DFT (r2SCAN) run on Ti with Br in solid solution (750 K) finished: segregation free energy at grain boundaries (ΔF_seg) = -0.850 eV, lowest site segregation energy ΔE_seg = -0.969 eV, volume change per dissolved impurity atom = 1.038 Å3
DFT (r2SCAN) run on Cu in Ta at 800 K finished: segregation free energy at grain boundaries (ΔF_seg) = -1.208 eV, lowest site segregation energy ΔE_seg = -1.135 eV, volume change per dissolved impurity atom = -5.663 Å3
DFT (r2SCAN) run on C in Pd at 900 K finished: segregation free energy at grain boundaries (ΔF_seg) = -0.090 eV, lowest site segregation energy ΔE_seg = -0.477 eV, volume change per dissolved impurity atom = 8.588 Å3
DFT (r2SCAN) run on Ir with Co in solid solution (500 K) finished: segregation free energy at grain boundaries (ΔF_seg) = -0.157 eV, lowest site segregation energy ΔE_seg = -0.293 eV, volume change per dissolved impurity atom = -2.421 Å3
DFT (r2SCAN) run on Pt with Al in solid solution (750 K) finished: segregation free energy at grain boundaries (ΔF_seg) = 0.026 eV, lowest site segregation energy ΔE_seg = -0.358 eV, volume change per dissolved impurity atom = -2.004 Å3
DFT (r2SCAN) run on Ir with Pb in solid solution (750 K) finished: segregation free energy at grain boundaries (ΔF_seg) = -1.292 eV, lowest site segregation energy ΔE_seg = -1.812 eV, volume change per dissolved impurity atom = 7.484 Å3
DFT (r2SCAN) run on Au impurity in HCP Co at T = 650 K finished: segregation free energy at grain boundaries (ΔF_seg) = -0.318 eV, lowest site segregation energy ΔE_seg = -0.423 eV, volume change per dissolved impurity atom = 7.793 Å3
DFT (r2SCAN) run on Cu with Ti in solid solution (900 K) finished: segregation free energy at grain boundaries (ΔF_seg) = -0.402 eV, lowest site segregation energy ΔE_seg = -0.527 eV, volume change per dissolved impurity atom = 5.157 Å3
DFT (r2SCAN) run on Pd with Ru in solid solution (800 K) finished: segregation free energy at grain boundaries (ΔF_seg) = -0.161 eV, lowest site segregation energy ΔE_seg = -0.415 eV, volume change per dissolved impurity atom = -1.868 Å3
DFT (r2SCAN) run on Cd impurity in HCP Co at T = 400 K finished: segregation free energy at grain boundaries (ΔF_seg) = -0.485 eV, lowest site segregation energy ΔE_seg = -0.607 eV, volume change per dissolved impurity atom = 8.716 Å3
DFT (r2SCAN) run on Cu with Pt in solid solution (500 K) finished: segregation free energy at grain boundaries (ΔF_seg) = -0.177 eV, lowest site segregation energy ΔE_seg = -0.396 eV, volume change per dissolved impurity atom = 4.856 Å3
DFT (r2SCAN) run on Se impurity in HCP Co at T = 600 K finished: segregation free energy at grain boundaries (ΔF_seg) = -0.276 eV, lowest site segregation energy ΔE_seg = -0.397 eV, volume change per dissolved impurity atom = 5.362 Å3
DFT (r2SCAN) run on S in Al at 600 K finished: segregation free energy at grain boundaries (ΔF_seg) = -1.070 eV, lowest site segregation energy ΔE_seg = -1.347 eV, volume change per dissolved impurity atom = 6.942 Å3
DFT (r2SCAN) run on Ru with Cu in solid solution (700 K) finished: segregation free energy at grain boundaries (ΔF_seg) = -0.552 eV, lowest site segregation energy ΔE_seg = -0.694 eV, volume change per dissolved impurity atom = -1.188 Å3
DFT (r2SCAN) run on Hg impurity in HCP Co at T = 500 K finished: segregation free energy at grain boundaries (ΔF_seg) = -0.478 eV, lowest site segregation energy ΔE_seg = -0.600 eV, volume change per dissolved impurity atom = 9.939 Å3
DFT (r2SCAN) run on Mo with La in solid solution (900 K) finished: segregation free energy at grain boundaries (ΔF_seg) = -2.092 eV, lowest site segregation energy ΔE_seg = -2.515 eV, volume change per dissolved impurity atom = 8.860 Å3